Calculated properties

Task: estimate the r2SCAN on r2SCAN+rVV10 geometries result for the reaction Si-O + HF → Si-F + H-O of one molecule with one Si-O bond in amorphous organosilicate dielectric (SiCOH) with a CH2 bridge fraction of 0.25 (model composition Si32C16O48H32) (minimum over the sampled bonds of this type) (remark: barely checked against measurements; the glass is a bond-switching model; probably about 0.2 eV too low, to judge by coupled cluster on molecules).
Answer: ETS (vs. free gas + empty glass) 0.52 eV

Task: estimate the r2SCAN+rVV10 result for the reaction [C2H6N]* + MoCp2H2 → H* + [C2H6N]MoH(C5H5)2 (MoCp2H2 = bis(cyclopentadienyl)dihydridomolybdenum) at a full inhibitor layer of bis(dimethylamino)dimethylsilane (bound by SiMe2(NMe2)2 → SiC4H12N* + C2H6N*; 1.1 per nm²) on pristine TiN(100) (1.78 nm² surface unit cell) (remark: not checked against measurements; from a constrained structure, not a true saddle; the true top may be higher).
Answer: ETS relative to the separated reactants 2.14 eV